[DFT-HSE06] Rh₂AgCu₃ (P4/mmm) (remark: doubtful): shear modulus (Hill average) = 42.73 GPa, Young's modulus (Hill average) = 116.6 GPa, elastic constant C11 = 186.5 GPa, elastic constant C12 = 121.7 GPa, elastic constant C13 = 127.2 GPa, elastic constant C33 = 161.4 GPa
[MACE-MPA-0 (machine-learned potential)] NaAuPbSe2 (P2/c): shear modulus (Hill average) = 9.06 GPa, Young's modulus (Hill average) = 23.90 GPa, Poisson's ratio (Hill average) = 0.319, longitudinal speed of sound in a polycrystal = 2.234 km/s, transverse speed of sound in a polycrystal = 1.152 km/s, elastic Debye temperature = 125.8 K
[DFT-PBEsol] AgCd2InSe2S2 (Fmm2): shear modulus (Hill average) = 15.73 GPa, Young's modulus (Hill average) = 43.21 GPa, Poisson's ratio (Hill average) = 0.373, longitudinal speed of sound in a polycrystal = 3.808 km/s, transverse speed of sound in a polycrystal = 1.712 km/s
[PET-OMat-S+D3(BJ) (machine-learned potential)] ZrGeS3Se (Cmc21): shear modulus (Hill average) = 22.48 GPa, Young's modulus (Hill average) = 54.91 GPa, Poisson's ratio (Hill average) = 0.221
[DFT-PBEsol] CsLaSe₂O₈ (P-3m1): shear modulus (Hill average) = 8.33 GPa, Young's modulus (Hill average) = 21.60 GPa, elastic constant C11 = 40.87 GPa, elastic constant C12 = 27.19 GPa, elastic constant C13 = 7.95 GPa, elastic constant C33 = 17.47 GPa
[SevenNet-l3i5 (machine-learned potential)] Hf₄ZrN₄ (I4/m): shear modulus (Hill average) = 104.2 GPa, Young's modulus (Hill average) = 267.2 GPa, elastic constant C11 = 343.9 GPa, elastic constant C12 = 139.9 GPa, elastic constant C13 = 123.1 GPa, elastic constant C33 = 380.1 GPa
[PET-MAD-S 1.6 (machine-learned potential)] Mo₂Al (I4/mcm): shear modulus (Hill average) = 110.7 GPa, Young's modulus (Hill average) = 278.2 GPa, elastic constant C11 = 320.1 GPa, elastic constant C12 = 162.0 GPa, elastic constant C13 = 99.54 GPa, elastic constant C33 = 351.7 GPa
[PET-OMat-S (machine-learned potential)] TaNb3Au (Cmmm): shear modulus (Hill average) = 36.20 GPa, Young's modulus (Hill average) = 101.3 GPa, highest zone-centre vibration of the computed cell = 213.9 cm⁻¹, energy of mixing from Ta4Au and Nb4Au in the Fmmm structure = -5.387 meV/atom, Poisson's ratio (Hill average) = 0.399, longitudinal speed of sound in a polycrystal = 4.238 km/s
[PET-OMat-S+D3(BJ) (machine-learned potential)] ordered Cs₀.₅K₀.₅BeBr₃ (Cm): shear modulus (Hill average) = 6.66 GPa, Young's modulus (Hill average) = 16.87 GPa, highest zone-centre vibration of the computed cell = 542.4 cm⁻¹, energy of mixing from CsBeBr3 and KBeBr3 in the Cmc21 structure = 2.033 meV/atom, Poisson's ratio (Hill average) = 0.267, longitudinal speed of sound in a polycrystal = 2.407 km/s
[PET-MAD-S 1.6 (machine-learned potential)] PbMg₂S₂Se (Cmc2₁): shear modulus (Hill average) = 10.08 GPa, Young's modulus (Hill average) = 28.19 GPa, Poisson's ratio (Hill average) = 0.398, longitudinal speed of sound in a polycrystal = 3.809 km/s, transverse speed of sound in a polycrystal = 1.570 km/s, elastic Debye temperature = 176.4 K
[DFT-PBEsol] delafossite AgAlO₂ (R-3m), at 3 gigapascals: shear modulus (Hill average) = 65.29 GPa, Young's modulus (Hill average) = 175.2 GPa, elastic constant C11 = 323.5 GPa, elastic constant C12 = 94.27 GPa, elastic constant C13 = 82.34 GPa
[PET-OMat-S (machine-learned potential)] ordered Mg₀.₅Zn₀.₂₅Hg₀.₂₅S (P-42m): shear modulus (Hill average) = 21.04 GPa, Young's modulus (Hill average) = 56.15 GPa, elastic constant C11 = 74.62 GPa, elastic constant C12 = 48.62 GPa, elastic constant C13 = 47.81 GPa, elastic constant C33 = 71.08 GPa
[DFT-PBEsol] Cs₂KOI (P4/mmm): shear modulus (Hill average) = 10.49 GPa, Young's modulus (Hill average) = 26.35 GPa, elastic constant C11 = 35.23 GPa, elastic constant C12 = 6.26 GPa, elastic constant C13 = 10.37 GPa
[PET-OMAD-S (machine-learned potential)] CdIn2SiP4 (I-42m): shear modulus (Hill average) = 34.43 GPa, Young's modulus (Hill average) = 89.16 GPa, elastic constant C11 = 104.3 GPa, elastic constant C12 = 56.94 GPa, elastic constant C13 = 57.66 GPa, elastic constant C33 = 99.20 GPa
[DFT-PBEsol] ordered Mg₀.₂₅Hg₀.₇₅S (P-4m2): shear modulus (Hill average) = 16.29 GPa, Young's modulus (Hill average) = 44.78 GPa, elastic constant C11 = 88.83 GPa, elastic constant C12 = 38.78 GPa, elastic constant C13 = 53.18 GPa
[PET-OMat-S (machine-learned potential)] Ti₄WCo₃ (P4/mmm): shear modulus (Hill average) = 55.76 GPa, Young's modulus (Hill average) = 150.1 GPa, elastic constant C11 = 230.6 GPa, elastic constant C12 = 155.9 GPa, elastic constant C13 = 116.6 GPa, elastic constant C33 = 229.0 GPa
[MACE-MPA-0+D3(BJ) (machine-learned potential)] TaS₂IBr (P-1): shear modulus (Hill average) = 16.19 GPa, Young's modulus (Hill average) = 42.00 GPa, Poisson's ratio (Hill average) = 0.297
[PET-OMat-S (machine-learned potential)] MgNa2SnSSe3 (Cm): shear modulus (Hill average) = 8.19 GPa, Young's modulus (Hill average) = 22.46 GPa, Poisson's ratio (Hill average) = 0.372, longitudinal speed of sound in a polycrystal = 3.543 km/s, transverse speed of sound in a polycrystal = 1.600 km/s, elastic Debye temperature = 173.4 K
[MACE-MPA-0 (machine-learned potential)] ordered In₁.₅Al₀.₅O₃ (P-6m2): shear modulus (Hill average) = 62.46 GPa, Young's modulus (Hill average) = 166.2 GPa, elastic constant C11 = 246.0 GPa, elastic constant C12 = 155.3 GPa, elastic constant C13 = 105.5 GPa, elastic constant C33 = 249.0 GPa
[DFT-PBEsol] ordered In₀.₅Al₀.₅As₀.₂₅Sb₀.₇₅ (R3m): shear modulus (Hill average) = 24.44 GPa, Young's modulus (Hill average) = 63.04 GPa, elastic constant C11 = 84.92 GPa, elastic constant C12 = 33.74 GPa, elastic constant C13 = 28.73 GPa, elastic constant C33 = 97.56 GPa
[PET-OMAD-S (machine-learned potential)] LuAu₄ (I4/mmm): shear modulus (Hill average) = 27.32 GPa, Young's modulus (Hill average) = 76.41 GPa, elastic constant C11 = 158.0 GPa, elastic constant C12 = 124.4 GPa, elastic constant C13 = 100.6 GPa, elastic constant C33 = 163.7 GPa
[SevenNet-0 (machine-learned potential)] YInSSe (R3m): shear modulus (Hill average) = 15.13 GPa, Young's modulus (Hill average) = 39.82 GPa, elastic constant C11 = 64.98 GPa, elastic constant C12 = 24.34 GPa, elastic constant C13 = 22.34 GPa, elastic constant C33 = 57.54 GPa
[DFT-r2SCAN] KCaScF₆ (P-6): shear modulus (Hill average) = 40.75 GPa, Young's modulus (Hill average) = 106.4 GPa, Poisson's ratio (Hill average) = 0.305, longitudinal speed of sound in a polycrystal = 6.354 km/s, transverse speed of sound in a polycrystal = 3.363 km/s
[DFT-PBEsol] In₃Ga₄As₇ (R3m): shear modulus (Hill average) = 33.15 GPa, Young's modulus (Hill average) = 84.30 GPa, elastic constant C11 = 109.3 GPa, elastic constant C12 = 38.90 GPa, elastic constant C13 = 33.35 GPa, elastic constant C33 = 123.6 GPa